Calculated properties

compound; symmetry; case; theory; result
YCuOSe; P4/nmm, tetragonal; 5 GPa; AM05; wavenumber of the lowest-lying optical phonon at the Brillouin zone centre (negative if imaginary) 74.83 cm-1
B2 cobalt monosilicide; -; shear strain of +6.75% between the [001] and [110] directions; PET-OMat-S (machine-learned potential); wavenumber of the lowest-lying optical phonon at the Brillouin zone centre (negative if imaginary) 194.6 cm-1
Rb2CdF2Cl2; I4/mmm, tetragonal; -; r²SCAN; "wavenumber of the lowest-lying optical phonon at the Brillouin zone centre (negative if imaginary) 55.58 cm-1; mean high-frequency relative permittivity 2.505; static refractive index n(0) averaged over directions 1.583; signed birefringence (n_ε − n_ω) 0.047"
AgCu; P63/mmc, hexagonal; in the SnCu lattice; r²SCAN; wavenumber of the lowest-lying optical phonon at the Brillouin zone centre (negative if imaginary) 57.76 cm-1